DFT results

r²SCAN-D4//ωB97X-D3(BJ) run on gaseous Hf(MeCp)2, name: bis(methylcyclopentadienyl)hafnium (remark: the singlet is spin-contaminated, so the true gap is probably about twice this; a ground state's spin is unsure) finished: singlet–triplet electronic energy gap (E_S − E_T) = 0.04 eV
r2SCAN meta-GGA run on aluminum adatom on the aluminum-terminated (112) face of D0_22-type Al₃Hf, top atoms rearranged into the most stable geometry found in the bulk-terminated surface cell (remark: not checked against measurements; uses lower magnetic states in which it wasn't relaxed) finished: hTST prefactor for jumps across [111̄] = 14 THz, magnitude of the imaginary phonon frequency at the diffusion saddle point, across [111̄] = 1.8 THz
DD-r²SCAN run on monoclinic HfO2 (P21/c), interstitial O, in its lowest form at each charge (remark: not checked against measurements) finished: minimum principal component of the elastic dipole tensor for q = 0 (positive = expansive) = 1.8 eV, intermediate principal elastic dipole component, charge 0 (sign convention: positive = expansive) = 4.6 eV, maximum eigenvalue of the elastic dipole tensor P_ij for q = 0 (positive = expansive) = 6.5 eV
ωB97M(2)//PBE0-D3(BJ) run on gas-phase reaction VF3 → VF2 + F finished: reaction enthalpy for bond cleavage at 298 K = 502.6 kJ mol⁻¹
a collision-limit estimate on ωB97M(2)//PBE0-D3(BJ) run on gas-phase reaction [InCl2(SMe)]2 → 2 InCl2(SMe) (remark: not checked against measurements) finished: log10 of an upper bound on the high-pressure rate constant in s⁻¹ at 200 °C = 0.6, log10 of an upper bound on the high-pressure rate constant in s⁻¹ at 300 °C = 4.0, log10 of an upper bound on the high-pressure rate constant in s⁻¹ at 400 °C = 6.4
rev-vdW-DF2//r²SCAN+rVV10 run on GaN(0001), with three Cl for every four top Ga atoms, etch step *GaCl2 + HF(g) → *GaCl2-F + H (on 1 N) (HF splitting its H-F bond), 1.05 nm² cell (remark: not checked against measurements; the polar slab has an unscreened field) finished: adsorption energy of the reactant in the initial state, negative when bound = -0.28 eV
CCSD(T)//ωB97X-D3(BJ) run on gaseous CoCl(CO)2, name: dicarbonylchlorocobalt (remark: not checked against measurements) finished: vertical IP = 9.03 eV, vertical electron affinity = 1.51 eV, electron affinity (adiabatic) = 2.05 eV, VDE (anion) = 2.19 eV
DFT (PBEsol) run on wurtzite AlN co-doped with Ca (16.7% of cation sites) and Zr (16.7% of cation sites), (0001) film, ε_xx = ε_yy = +3%, single SQS cell (Al₃₂Ca₈Zr₈N₄₈) (remark: not checked against measurements) finished: lattice constant a = 3.409 angstrom, lattice parameter c = 4.948 angstrom
r²SCAN+rVV10 run on hydrogen-covered silicon (111) surface, reaction H* + H* → H2(g) (recombinative desorption) at two neighbouring top atoms (Si-H and Ge-H), periodic surface cell, 1.15 nm² finished: transition-state interatomic distance of the H–H bond made in the reaction = 0.83 angstrom, transition-state interatomic distance of the Si–H bond broken in the reaction = 2.16 angstrom, transition-state interatomic distance of the Ge–H bond broken in the reaction = 2.22 angstrom, lower limit of the transition-state imaginary frequency = 458 cm⁻¹
PBE0-D3(BJ)/SMD//B3LYP-D4 run on attack of aqueous F⁻, accompanied by NH₄⁺, on SiO₂ (modeled by the SiF₃-OSiH₃ cluster) with rupture of the Si–O bond, 3 more waters included explicitly, 1 mol dm⁻³ etchant with its components already associated, proceeds associatively (remark: this method missed its lab check; the change with temperature is unreliable) finished: log10 k (Eyring, per bond, k in s⁻¹, 80 °C, 1 M preassociated etchant) = 6.4
ωB97M-V/SMD//B3LYP-D4 with no outer waters run on aqueous-phase [RuO(O₂)(OH)₂(H₂O)], trigonal bipyramidal, triplet, ligand bound by 1 O; ligand, in any protonation state: peroxide (remark: a ligand is largely a radical, so the oxidation state is only formal) finished: HOMO energy level (E_HOMO) = -9.227 eV, ε_LUMO (orbital may be diffuse) = -1.461 eV, Gibbs energy of solvation in a continuum solvent = -157.1 kJ mol⁻¹, electric dipole moment (μ) = 14.56 D
HSE06 hybrid DFT run on h-BN (P6₃/mmc), cobalt interstitial defect finished: d_NN(Co–N) at q = +2 = 2.21 angstrom, d_NN(Co–N) at q = +1 = 2.24 angstrom, d_NN(Co–B) at q = 0 = 2.04 angstrom, d_NN(Co–B) at q = -1 = 1.89 angstrom
LAK on r²SCAN geometries run on amorphous In-Ga-Zn oxide (In:Ga:Zn = 3:1:2), In atom (bonded to 6 O at 2.12 to 2.35 Å), defect-free, quenched sample 3 (remark: such values missed their lab check, which had only other elements; a learned potential made the glass) finished: C_Q(¹¹⁵In) = -149 MHz
DFT (PBEsol) run on AlN(0001) with three OH and one H₂O per four surface Al atoms (one adsorbate on each), band of the torsion of OH2 bonded to Al (mixed with the Al-O stretch of OH bonded to Al; bend of OH bonded to Al; one mode per cell), supercell cross-section 1.0 nm² (remark: not checked against measurements; the slab has an unscreened polarization field) finished: IR intensity per cell with the field normal to the surface = 4.9 km/mol
rev-vdW-DF2 run on surface decomposition of CH₃C(CH₃)C(CH₃)CH₃* to CH₃C(CH₂)C(CH₃)CH₃* + H* on the Al termination of RuAl(100) (remark: this method missed its lab check) finished: intrinsic activation energy of the surface step, from the adsorbed reactant = 0.97 eV, apparent activation energy relative to the gas-phase reactant = 0.33 eV
PBE0-D3(BJ)//ωB97X-D3(BJ) run on gas-phase ion-pair formation e⁻ + SiBr(NMe2) → Si(NMe2)⁺ + Br⁻ + e⁻ (remark: not checked against measurements) finished: E_th (thermochemical, 0 K) = 7.06 eV
PBE0-D3(BJ)//ωB97X-D3(BJ) run on the gas-phase dissociative ionization e⁻ + SnMe3(tBu) → SnMe2(tBu)⁺ + CH3 + 2 e⁻ (remark: not checked against measurements) finished: E_th (thermochemical, 0 K) = 9.01 eV
optB88-vdW//rev-vdW-DF2 run on Rh(hfac) adsorbed on Rh(211), hfac: hexafluoroacetylacetonate (remark: the same calculation in rev-vdW-DF2 missed its lab check) finished: formation energy relative to Rh(s), H₂O(g), CH₄(g), HF(g) and H₂(g) = 8.01 eV
HSE06-D3(BJ)//r²SCAN+rVV10 run on hydroxylated (0001) surface of hexagonal La₂O₃ with 10.0 OH groups per nm², reaction O-H* + ZrCp(NMe2)3 → O-Zr(C5H5)(NMe2)2* + HNMe2 (first ligand exchange), periodic surface cell, 1.20 nm² (remark: r2SCAN+rVV10 missed its lab check on barriers) finished: barrier height referenced to the adsorbed state = 0.28 eV, apparent barrier referenced to separated reactants = -1.37 eV, E_b,rev referenced to the adsorbed products = 0.85 eV, overall barrier height, largest energy difference between any state and a later, higher one, counting desorption = 0.58 eV
PBE0-D3(BJ)//ωB97X-D3(BJ) run on gaseous ZrI4, name: zirconium tetraiodide (remark: not checked against measurements; probably a little low, as the bonds to iodine come out too short) finished: vertical electron affinity = 1.69 eV, VDE (anion) = 2.16 eV
r2SCAN meta-GGA run on non-crystalline In-Zn oxide of metal composition In:Zn = 1:3, O atom (bonded to 1 In and 3 Zn; 3.14 Å from the defect) at interstitial H (charge +1; as a hydroxyl; nearest metals Zn at 2.1 Å, Zn at 2.4 Å, In at 2.6 Å, In at 2.7 Å and Zn at 2.7 Å) (remark: such values missed their lab check; a learned potential made the glass; includes a lasting rearrangement of the glass) finished: electric quadrupole coupling constant C_Q of the O-17 nucleus = -1.01 MHz, η_Q = 0.81
r²SCAN+rVV10//rev-vdW-DF2 run on F/Ir(111) adlayer system with atomic F, cell cross-section 1.03 nm^2 finished: E_f per adsorbate at 1.0 nm⁻² (average, referenced to F₂(g)) = -2.66 eV, E_f per adsorbate at 3.9 nm⁻² (average, referenced to F₂(g)) = -2.67 eV, E_f per adsorbate at 5.8 nm⁻² (average, referenced to F₂(g)) = -2.65 eV, E_f per adsorbate at 7.8 nm⁻² (average, referenced to F₂(g)) = -2.65 eV, E_f per adsorbate at 9.7 nm⁻² (average, referenced to F₂(g)) = -2.63 eV, E_f per adsorbate at 11.6 nm⁻² (average, referenced to F₂(g)) = -2.62 eV
r²SCAN+rVV10 run on monoclinic (P21/c) HfO2 with Si on 6.25% of the cation sites, clamped to the polar phase's (111) plane at +3% biaxial strain, in its own lowest orientation, one quasi-random Hf30Si2O64 cell (remark: not checked against measurements) finished: average low-frequency dielectric constant at constant strain = 18.6, zero-frequency out-of-plane permittivity, strain-clamped, with long axis roughly 55° and twofold axis roughly 55° from the film normal and the normal in the obtuse monoclinic angle = 18.7, mean electronic dielectric constant = 4.60, smallest principal component of the clamped static dielectric tensor = 15.4, intermediate principal value of the clamped static dielectric tensor = 19.8, highest principal static k value at fixed strain = 20.8
ωB97M-V//ωB97X-D3(BJ) run on gaseous MoCl3(NCMe), name: (acetonitrile)trichloromolybdenum finished: weight of Mo-centered 4d orbitals in the vertical-ionization hole orbital = 66 %, weight of Cl-centered 3p orbitals in the vertical-ionization hole orbital = 28 %, RMS radius of the vertically ionized orbital = 1.7 angstrom
PBEsol on r²SCAN+rVV10 geometries run on NdScO₃ crystallized in a perovskite lattice, space group Pnma, zero stress, pseudocubic axes with a ≤ b ≤ c (remark: not checked against measurements) finished: ⟨Z*_aa⟩ of Nd = 3.67 e, mean Nd BEC along b = 4.14 e, mean Nd Born charge Z* parallel to the c axis = 4.14 e, ⟨Z*_aa⟩ of Sc = 4.01 e, mean Sc BEC along b = 4.06 e, mean Sc Born charge Z* parallel to the c axis = 4.06 e
rev-vdW-DF2 run on dissociation of adsorbed cyclo[C(C)CHCHC(CC)CHCH] into cyclo[C(C)CCHC(CC)CHCH]* and H* on Ru(0001) (remark: this method missed its lab check) finished: intrinsic activation energy of the surface step, from the adsorbed reactant = 0.99 eV
r²SCAN+rVV10 run on POCl₃ on unpassivated, bare Cu(111), 1.14 intact molecules per nm² (remark: at best metastable, as a reacted form is lower in r2SCAN+rVV10) finished: E_def(surface) = 0.03 eV, distortion energy of the adsorbate, E_dist,ads = 0.02 eV, interaction energy of adsorbate and substrate frozen in their adsorbed geometries = -0.64 eV, ΔE_c,nl on adsorption (nonlocal dispersion term) = -0.38 eV, ΔZPVE upon adsorption = 0.01 eV, highest harmonic vibrational frequency of the adsorbate = 1235 cm⁻¹
RPBE run on Ni, fluorine diffusing interstitially, path: the lowest for long-range travel (remark: a loosely converged saddle; this method missed its lab check) finished: migration barrier at a hydrostatic volumetric strain of -1.5% = 0.491 eV, migration barrier at a hydrostatic volumetric strain of +1.5% = 0.509 eV, diffusion barrier with -2% equibiaxial strain applied in the (111) plane (most favourable orientation) = 0.438 eV, diffusion barrier for the most favourable orientation under uniaxial [100] loading, strain -1% = 0.499 eV, diffusion barrier for the most favourable orientation under uniaxial [100] loading, strain +1% = 0.503 eV
optB88-vdW//r²SCAN+rVV10 run on clean W(110), reaction Mo(NtBu)2(NMe2)2 → Mo(NtBu)(NMe2)2* + NtBu* (Mo(NtBu)2(NMe2)2 = bis(tert-butylimido)bis(dimethylamido)molybdenum) at a full inhibitor layer of butanethiol (bound by BuSH → C4H9* + S* + ½ H2; 2.7 per nm²), simulation cell cross-section 1.48 nm² (remark: not checked against measurements; the inhibitors move aside, over an unknown barrier) finished: energy of the adsorbed products relative to the separated reactants = 0.68 eV
r2SCAN meta-GGA run on Mo-for-Al substitution at the Σ5 (310)[001] symmetric tilt grain boundary in RhAl of CsCl type, one segregated atom for every 0.84 nm² of boundary (remark: not checked against measurements) finished: lowest segregation energy, referenced to a substitutional site in bulk RhAl (negative values favour segregation) = -1.30 eV
DFT (PBEsol) run on C diffusion along the Σ3(111)[11̄0] symmetric tilt GB in bcc Nb (remark: the same calculation in r2SCAN missed its lab check; a lower structure of the clean boundary exists) finished: energy penalty for substitutional occupancy by C relative to its most stable state there = 0.21 eV, energy of the C interstitial relative to the lowest-energy C configuration there = 0.00 eV
rev-vdW-DF2//r²SCAN+rVV10 run on bulk ZnO (P63mc), etch reaction ZnO(s) + 2 HCl(g) + TMEDA(g) → ZnCl2(TMEDA)(g) + H2O(g) (TMEDA = tetramethylethylenediamine) (remark: only r2SCAN+rVV10 has a lab check's verdict) finished: overall ΔE per removed atom = -1.81 eV